First-principles data

Task: estimate the PBEsol result for Zr5CoSb3 (#193).
Answer: K_0 128 GPa

Q: What does r2SCAN give for SrHo2Te3 (#164)?
A: The K_0 is 55 GPa.

Task: estimate the r2SCAN result for ScZrInN (P63mc).
Answer: K_0 124 GPa

Task: estimate the r2SCAN result for CdGa4As4S (#160).
Answer: K_0 70 GPa

Task: estimate the r2SCAN+rVV10 result for CuHg3GaTe5 (#20).
Answer: K_0 47 GPa

Task: estimate the r2SCAN result for K2Na2Ta3WO12 (#160).
Answer: K_0 205 GPa

Task: estimate the r2SCAN result for Ag2InGaTe2Se2 (Pc).
Answer: K_0 47 GPa

Q: What does r2SCAN+rVV10 give for stannite Cu2CdSiTe4?
A: The K_0 is 57 GPa.

Task: estimate the r2SCAN+rVV10 result for Pb3Bi3InTe8 (R-3m).
Answer: K_0 42 GPa

Task: estimate the r2SCAN result for CuBeSe2 (I-42d).
Answer: K_0 76 GPa

Q: What does r2SCAN give for Ba6HfO8 (#225)?
A: The K_0 is 80 GPa.

Task: estimate the r2SCAN result for TlNi3ScHf3Te8 (#156).
Answer: K_0 27 GPa